Computed values

1. intermetallic La3CoGa10 in Pmmm: r2SCAN E_form -0.61 eV per atom
2. Mg7In2 in P-31m: r2SCAN (remark: metallic, and in good metals electrons carry most of the heat) B/G 2.19, v_l 4.61 km s⁻¹, v_t 2.46 km s⁻¹, average sound velocity 2.74 km s⁻¹, Debye temperature 288 K, minimum lattice contribution to the thermal conductivity 0.66 W m-1 K-1
3. LiYbFeF6 (lithium ytterbium iron fluoride) in P-1: r2SCAN+U crystallographic density D_x 5.24 g/cm^3
4. Li2HfI6 in R-3: r2SCAN+rVV10 m*_DOS (electrons) 5.0 m0, effective density of states at the conduction band edge at 300 K 2.8e+20 cm⁻³, energy distance from the lowest conduction band to the next 0.08 eV, m_h* 1.1 m0, m_h* (DOS) 1.8 m0, effective density of states in the valence band at 300 K 5.8e+19 cm⁻³
5. intermetallic Sr2Zn3In4Al in P-4m2: r2SCAN DOS(E_F) 0.33 per eV per atom
6. Cu2TiSe3 (copper titanium selenide) in C2/m: r2SCAN shear modulus G 29.0 GPa, Young's modulus 74.0 GPa, Poisson ratio 0.28, crystallographic density D_x 5.83 g/cm^3, bulk modulus 51.9 GPa, Ranganathan–Ostoja-Starzewski anisotropy index 0.46
7. C16H28Cl2F6P2Pd in P-1: r2SCAN+rVV10 shifted to the HSE06 gap n(0) 1.68, electronic contribution to the dielectric constant 2.82, refractive index n (λ = 589 nm) 1.71, long-wavelength birefringence 0.083, birefringence at a wavelength of 589 nm 0.101, Abbe number (ν_d) 31
8. RbNpSnTe3 in P21/m: r2SCAN+rVV10 E_form -1.02 eV per atom
9. ordered Ba0.5Ca0.5TcO4 in P-3m1: r2SCAN ΔE_hull 81 meV/atom, atomization energy per atom 5.46 eV per atom, crystallographic density D_x 3.71 g/cm^3
10. Hf4ZnC2Bi in P-6m2: r2SCAN E_form -0.63 eV per atom
11. Sr2Ni2Sn2N (strontium nickel tin nitride) in C2/m: r2SCAN stiffness matrix element C46 5.3 GPa
12. FeVCl6 in C2/c: r2SCAN+U+rVV10 mean Bader charge on iron atoms 1.68 e, mean Bader charge on vanadium atoms 1.78 e, mean Bader charge on chlorine atoms -0.58 e
13. SrZnPBr in R-3m: r2SCAN+rVV10 shifted to the HSE06 gap n_⊥c (λ = 589 nm) 2.73, refractive index at 589 nm for light polarized along c 2.50
14. NaFeN (sodium iron nitride) in P2_1/c: r2SCAN nearest-neighbour bond length d(Fe–N) 1.87 Å, nearest-neighbour bond length d(Na–N) 2.48 Å
15. Zr3Ta2C5 (zirconium tantalum carbide) in R-3m: r2SCAN Fermi-level DOS projected onto Zr 4d orbitals (per eV per Zr atom) 0.23, Fermi-level DOS projected onto Ta 5d orbitals (per eV per Ta atom) 0.43, Fermi-level DOS projected onto C 2p orbitals (per eV per C atom) 0.16
16. intermetallic Hf2V3Mo in R-3m: r2SCAN nearest-neighbour bond length d(V–Mo) 2.55 Å, nearest-neighbour bond length d(Hf–V) 2.97 Å
17. intermetallic Sr5Al9 in R-3m: r2SCAN bulk modulus B 46 GPa
18. intermetallic IrSn4 in I4_1/acd: r2SCAN Fermi-level DOS projected onto Ir 5d orbitals (per eV per Ir atom) 0.18, Fermi-level DOS projected onto Sn 5s orbitals (per eV per Sn atom) 0.060, Fermi-level DOS projected onto Sn 5p orbitals (per eV per Sn atom) 0.29
19. Ba2Ti3Nb4O18 (barium titanium niobium oxide) in P2_1/c: r2SCAN shifted to the HSE06 gap n(0) 2.19, electronic contribution to the dielectric constant 4.79, refractive index n (λ = 589 nm) 2.26, long-wavelength birefringence 0.043, birefringence at a wavelength of 589 nm 0.046, Abbe number (ν_d) 25
20. AgFeCr2O8 (silver iron chromium oxide) in P-3m1: HSE06 computed minimum direct band gap 2.20 eV
21. intermetallic Sm3Rh in Pnma: r2SCAN electric field gradient (EFG) V_zz at rhodium nuclei 9.09 ×10²¹ V/m², Rh-site field-gradient asymmetry parameter 0.57
22. TlFePuO6 in P-31c: r2SCAN m*_DOS (electrons) 7.5 m0, effective density of states at the conduction band edge at 300 K 5.2e+20 cm⁻³, splitting between the lowest CB and the next like-spin CB 0.01 eV, m_h* 4.0 m0, m_h* (DOS) 6.0 m0, effective density of states in the valence band at 300 K 3.6e+20 cm⁻³
23. Zr3AlC2 MAX phase in P6_3/mmc: r2SCAN unscreened Drude plasma energy 3.46 eV, smallest principal value of unscreened ħω_p 1.73 eV, lowest plasmon energy ħω_pl 16.61 eV, absorptance averaged over the solar spectrum in the opaque limit 50 %, visible light transmission (VLT) through a 10 nm film 29 %, hyperbolic bandwidth 0.00 eV
24. BaNdSn2S6 (barium neodymium tin sulfide) in Pmc2_1: HSE06 (remark: 4f levels left out) computed minimum direct band gap 0.97 eV, computed band gap with SOC 0.97 eV, computed smallest direct gap including spin–orbit coupling (SOC) 0.97 eV